First-principles data

According to MACE-MPA-0 (machine-learned potential), VW3MoC4N (Cm) has a V/N of 10.0 Å³/atom.
At the DFT-PBEsol level, BaPtSi3 (I4mm) (-0.5% axial strain in the [001] direction) shows an electronic DOS in a window of about ±0.2 eV centered on the Fermi energy of 0.336 states/eV per atom, a strain energy per atom of 0.276 meV atom⁻¹ and a σ_uniaxial (tensile > 0) of -0.702 GPa.
At the PET-OMAD-S (machine-learned potential) level, GaAlPAs (R3m) (-1% biaxial strain in the (11-20) plane) shows a V/N of 21.2 Å³/atom.
At the GLLB-SC level, WMoS2Se2 (P3m1) (-1% equibiaxial strain in (0001)) shows an effective mass of electrons of 0.50 m_0.
At the SCAN level, CoNiAl (P3m1) shows an electronic DOS in a window of about ±0.2 eV centered on the Fermi energy of 0.767 states/eV per atom, an average Fermi velocity of 3.099 10⁵ m/s, a spin polarization P close to the Fermi level of -50.54 % and a highest spin magnetic moment among all atomic sites of 1.661 μB.
According to HSE06@PBE, NaLaZr2O6 (Imm2) (+3.6% equibiaxial strain in (001)) has a theoretical lowest direct bandgap of 5.625 eV.
According to DFT-PBEsol, Pt3ZnO6 (Cmmm) has a V/N of 11.2 Å³/atom.
At the PBE+D3(BJ) level, SnGeF8 (C2/m) (uniaxial strain ∥ [010]: +2%, transverse dimensions constant) shows a strain energy per atom of 3.750 meV atom⁻¹ and a σ_uniaxial (tensile > 0) of 4.423 GPa.
At the PBE+D3(BJ) level, BaCa3O4 (C2/m) shows a hole effective mass (harmonic mean over directions) of 0.958 m_0.
According to DFT (LDA), Ga2B2N3As (Pmm2) has a hole effective mass (harmonic mean over directions) of 1.068 m_0.
According to revPBE+D3(BJ), Cu3In2GaSe6 (P-4m2) has a lowest q = 0 optical phonon frequency ν_opt (minus sign if imaginary) of -213.6 1/cm.
According to DFT-r2SCAN, InAl2P3 (P3m1) has an effective mass of electrons of 0.35 m_0.
According to DFT-PBEsol, K2HfF6 (C2/c) (-1% biaxial strain in the (001) plane) has a V/N of 13.9 Å³/atom.
According to PBE0, Mg5Se2Te3 (C2/m) (shear strain of +3.38% between the [100] and [010] directions) has a theoretical lowest direct bandgap of 2.249 eV.
At the DFT-HSE06 level, a free-standing 2D crystal of YSb3Te6 (in the BiSb3Te6 lattice) (remark: doubtful) shows an IP of 5.60 eV.
According to DFT-PBEsol, Hf3Nb2CN4 (R-3m) has a V/N of 11.2 Å³/atom.
According to MACE-MPA-0+D3(BJ) (machine-learned potential), LaSc2BiO6 (R3) has a formation energy per atom of -3.17 eV per atom.
According to PET-OMat-S (machine-learned potential), HfZn2Ge (P4/mmm) has an arithmetic mean of the Voigt and Reuss shear moduli of 44.23 GPa, a Young's modulus E in the Hill approximation of 114.6 GPa, a c11 of 165.8 GPa, a c12 of 81.01 GPa, a c13 of 60.85 GPa and a c33 of 121.6 GPa.
At the DFT (LDA) level, B20 cobalt monogermanide (P2_13) shows a V/N of 11.7 Å³/atom.
At the PBE+D3(BJ) level, Zr2S2SeTe (Pm) (in the Mo2S2SeTe lattice) shows an electronic DOS in a window of about ±0.4 eV centered on the Fermi energy of 0.624 states/eV per atom.
According to rev-vdW-DF2, GeBiSbTe4 (R3m) (-1% equibiaxial strain in (0001)) (remark: doubtful: the gap is so narrow that the bands may be inverted) has a hole effective mass (harmonic mean over directions) of 0.636 m_0.
According to DFT-PBEsol, Ge5SnN8 (Pm) (-1% biaxial strain in the (100) plane) has an effective mass of electrons of 0.21 m_0.
At the HSE06@PBE level, RbAuC2N2 (R-3) shows a theoretical lowest direct bandgap of 4.250 eV.
According to PBE+D3(BJ), LiGaSe2 (P-6m2) has a formation energy per atom of -0.37 eV per atom.